Simulation summary

Calculations on the reaction Hf(OtBu)4 → Hf(OtBu)3* + OtBu* (Hf(OtBu)4 = tetrakis(tert-butoxo)hafnium) at a full inhibitor layer of pyridine (bound by pyridine → C5H4N* + ½ H2; 4.7 per nm²) on clean W(110) surface (supercell area 1.48 nm², p$_{gas}$ = 10 Pa) with transition-state theory on optB88-vdW//r2SCAN+rVV10 (remark: not checked against measurements; a structure isn't fully relaxed; from a constrained structure, not a true saddle; the inhibitors move aside, over an unknown barrier; with estimated vibrations) yield a log10 of the first-order rate constant for reaction of the adsorbed species, in s⁻¹, at 250 °C of -43.4.

With transition-state theory on ωB97M-V//r2SCAN+rVV10, we obtain for the reaction O-[C4H12NSi]* + Hf(NMe2)4 → O-Hf(NMe2)3* + [C4H12NSi]NMe2 (Hf(NMe2)4 = tetrakis(dimethylamido)hafnium) at a full inhibitor layer of bis(dimethylamino)dimethylsilane (bound by SiMe2(NMe2)2 + H* → SiC4H12N* + C2H7N; 2.0 per nm²) on β-Si$_3$N$_4$(0001) with 6.0 OH/nm² and 6.0 NH/nm² (supercell area 1.50 nm², p$_{gas}$ = 10 Pa) (remark: not checked against measurements; from a constrained structure, not a true saddle; the slab has a lower form; with estimated vibrations) a log10 of the first-order rate constant for reaction of the adsorbed species, in s⁻¹, at 250 °C of -17.4.

Calculations on the reaction O-[C3H9Si]* + Hf(NMe2)4 → O-Hf(NMe2)3* + [C3H9Si]NMe2 (Hf(NMe2)4 = tetrakis(dimethylamido)hafnium) at a full inhibitor layer of (diethylamino)trimethylsilane (bound by SiMe3(NEt2) + H* → SiC3H9* + C4H11N; 2.5 per nm²), less one molecule per cell, on amorphous HfO2 with 6.7 OH per nm² (1.19 nm² cell, gas at 10 Pa) with transition-state theory on rev-vdW-DF2//r2SCAN+rVV10 (remark: not checked against measurements; an unconfirmed saddle; one patch of a glass that a learned potential made; other bonds change too; with estimated vibrations) yield a log10 of the first-order rate constant for reaction of the adsorbed species, in s⁻¹, at 250 °C of -7.1.

Calculations on the reaction Hf(NEtMe)4 → Hf(NEtMe)3* + NEtMe* (Hf(NEtMe)4 = tetrakis(ethylmethylamido)hafnium) at a full inhibitor layer of butanal (bound by butanal → C4H7O* + ½ H2; 3.8 per nm²) on clean Ru(0001) surface (supercell area 1.57 nm², p$_{gas}$ = 10 Pa) with transition-state theory on optB88-vdW//r2SCAN+rVV10 (remark: not checked against measurements; from a constrained structure, not a true saddle; the inhibitors move aside, over an unknown barrier; with estimated vibrations) yield a log10 of the first-order rate constant for reaction of the adsorbed species, in s⁻¹, at 250 °C of -14.2.